Calculated properties

Nb6Mo (space group C2/m)
functional: r2SCAN
reflectance at 450 nm: 59 %
reflectance at 550 nm: 57 %
reflectance at 633 nm: 59 %
reflectance at 650 nm: 60 %

Mg2TiO5B (space group No. 55)
functional: r2SCAN+U
titanium 3d occupation number per atom: 2.1
titanium 3d band centre (filled states only, valence band top at zero): -3.17 eV
boron 2p occupation number per atom: 1.0
boron 2p band centre (filled states only, valence band top at zero): -7.19 eV
oxygen 2p occupation number per atom: 5.2
oxygen 2p band centre (filled states only, valence band top at zero): -5.11 eV